Computed values

| Compound | Symmetry | System | Method | Remark | Result | measured |
|---|---|---|---|---|---|---|
| BiSbSeTe2 | C2/m, No. 12 | - | PET-OMAD-S+D3(BJ) (machine-learned potential) | - | GH 21.29 GPa; Hill Young's modulus EH 55.17 GPa; νH 0.296 | - |
| NiMo2 | P-3m1 | - | EAM (force field) | doubtful: the cell is unstable against strain in DFT | GH 33.17 GPa; Hill Young's modulus EH 89.46 GPa; elastic modulus C11 156.1 GPa; elastic modulus C12 69.96 GPa; elastic modulus C13 60.63 GPa; elastic modulus C33 193.4 GPa | - |
| palladium (Pd) | Fm-3m, No. 225 | - | SevenNet-l3i5 (machine-learned potential) | - | GH 53.12 GPa; Hill Young's modulus EH 144.0 GPa; elastic modulus C11 203.9 GPa; elastic modulus C12 147.3 GPa; elastic modulus C44 80.79 GPa; νH 0.355 | shear modulus 43 GPa (polycrystal, 298 K, coarse-grained, ultrasonic), Young's modulus 117 GPa (cold worked), C11 227 GPa (fcc, 300 K), C12 176.1 GPa (0 K, adiabatic), C44 70.8 GPa (fcc, single crystal), Poisson's ratio 0.39 (296 K, annealed) |
| ordered Ta0.5Nb0.5C | P3m1, No. 156 | - | PET-MAD-S 1.6 (machine-learned potential) | - | GH 130.9 GPa; Hill Young's modulus EH 331.8 GPa; elastic modulus C11 405.3 GPa; elastic modulus C12 128.2 GPa; elastic modulus C13 181.3 GPa; elastic modulus C33 350.6 GPa | - |
| cesium lead trichloride (CsPbCl3) | Pm-3m, No. 221 | in the CsPbBr3 lattice | PET-OMat-S (machine-learned potential) | - | GH 7.21 GPa; Hill Young's modulus EH 17.48 GPa; elastic modulus C11 23.73 GPa; elastic modulus C12 3.35 GPa; elastic modulus C44 5.70 GPa; νH 0.213 | unstrained CsPbCl3 (cubic perovskite, Pm-3m): shear modulus 5.67 GPa (323 K, Hill average of single-crystal constants, pulse ultrasonic elastic constants), Poisson's ratio 0.373 (single crystal, 323 K, isotropic Hill average from single-crystal elastic constants, ultrasonic pulse) |
| AlTaCSi | R3m | - | MACE-MPA-0 (machine-learned potential) | - | GH 29.43 GPa; Hill Young's modulus EH 82.32 GPa; elastic modulus C11 232.0 GPa; elastic modulus C12 109.2 GPa; elastic modulus C13 77.33 GPa; elastic modulus C33 230.3 GPa | - |
| ordered In0.8Al0.2Sb | R3m, No. 160 | - | MACE-MPA-0 (machine-learned potential) | - | GH 17.90 GPa; Hill Young's modulus EH 46.98 GPa; elastic modulus C11 71.00 GPa; elastic modulus C12 29.40 GPa; elastic modulus C13 24.02 GPa; elastic modulus C33 78.41 GPa | - |
| PbSi5Ge6 | Pmm2, No. 25 | - | PET-OMAD-S (machine-learned potential) | - | GH 36.74 GPa; Hill Young's modulus EH 93.44 GPa; νH 0.272; polycrystalline longitudinal sound velocity 4.944 km/s; shear sound speed (polycrystalline) 2.768 km/s; θD from elastic constants 324.4 K | - |
| 2H-WTe2 | P63/mmc | - | DFT (LDA) | - | GH 43.38 GPa; Hill Young's modulus EH 102.8 GPa; elastic modulus C11 153.0 GPa; elastic modulus C12 31.88 GPa; elastic modulus C13 19.25 GPa | WTe2 (Pmn21): Young's modulus 149.1 GPa (monolayer) |
| AlInZr4C2 | P-6m2, No. 187 | - | SevenNet-0 (machine-learned potential) | - | GH 43.45 GPa; Hill Young's modulus EH 116.2 GPa; elastic modulus C11 171.9 GPa; elastic modulus C12 84.69 GPa; elastic modulus C13 94.31 GPa; elastic modulus C33 184.1 GPa | - |
| Pb3Pd2 | P-3m1, No. 164 | - | PET-MAD-S 1.6 (machine-learned potential) | - | GH 12.87 GPa; Hill Young's modulus EH 36.28 GPa; elastic modulus C11 82.82 GPa; elastic modulus C12 55.29 GPa; elastic modulus C13 62.62 GPa; elastic modulus C33 75.22 GPa | - |
| rock-salt lead(II) sulfide | - | - | DFT-PBE | - | GH 30.32 GPa; Hill Young's modulus EH 76.39 GPa; elastic modulus C11 125.5 GPa; elastic modulus C12 16.74 GPa; elastic modulus C44 20.06 GPa | shear modulus 33 GPa (cubic, polycrystal, 293 K, isotropic average from single-crystal data), Young's modulus 70.2 GPa (300 K, from measured sound speeds, ultrasonic pulse-echo), C11 127 GPa (rock salt, 300 K), C12 29.8 GPa (300 K), C44 24.8 GPa (300 K) |
| Ga3AsSb2 | I-4m2, No. 119 | - | PET-OMAD-S (machine-learned potential) | - | GH 30.04 GPa; Hill Young's modulus EH 75.77 GPa; elastic modulus C11 98.44 GPa; elastic modulus C12 20.72 GPa; elastic modulus C13 39.37 GPa; elastic modulus C33 79.84 GPa | - |
| Zn4HfSiO8 | I-4 | - | SevenNet-l3i5+D3(BJ) (machine-learned potential) | - | GH 28.57 GPa; Hill Young's modulus EH 79.13 GPa; elastic modulus C11 131.9 GPa; elastic modulus C12 105.4 GPa; elastic modulus C13 101.9 GPa; elastic modulus C33 150.7 GPa | - |
| ScYO3 | R-3 | on the lattice of ScInO3 | SevenNet-0 (machine-learned potential) | - | GH 61.55 GPa; Hill Young's modulus EH 166.8 GPa; elastic modulus C11 296.7 GPa; elastic modulus C12 181.2 GPa; elastic modulus C13 142.2 GPa; elastic modulus C33 231.5 GPa | - |
| TaAl2SbO8 | P2, No. 3 | - | PET-OMAD-S (machine-learned potential) | - | GH 104.7 GPa; Hill Young's modulus EH 268.6 GPa; νH 0.283; polycrystalline longitudinal sound velocity 7.204 km/s; shear sound speed (polycrystalline) 3.962 km/s; θD from elastic constants 609.0 K | - |